When AlO3Y (space group Pnma, no. 62) is calculated with HSE06, the calculated band gap Eg is 7.36 eV.
When chalcopyrite CuInTe2 ((001) biaxial strain, ε = -1%) is calculated with HSE06, the calculated band gap Eg is 1.02 eV. Experimentally, unstrained CuInTe2 (chalcopyrite, I-42d) has a band gap of 0.95 eV (298 K).
We ran PBE0 on C2CuF6O6S2 (space group P-1, no. 2) (-1.5% axial strain in the [010] direction) and found that its calculated band gap Eg is 4.00 eV.
We ran HSE06 on TlPtPO6 (space group P312) and found that its calculated band gap Eg is 1.94 eV.
We ran r2SCAN on AgPdTa (space group I4mm, no. 107) and found that its calculated band gap Eg is 0.00 eV.
We ran r2SCAN on In3Ga2P2As3 (space group Imm2) (-1.2% biaxial strain in the (010) plane) and found that its calculated band gap Eg is 0.65 eV.
We ran HSE06+D3 on LiH3O2 (space group C2/m) (+1.5% biaxial strain in the (001) plane) and found that its calculated band gap Eg is 6.78 eV.
When MoO8V2 (space group Cmm2, no. 35) ((010) biaxial strain, ε = -1%) is calculated with evGW0@PBEsol, the calculated band gap Eg is 2.41 eV.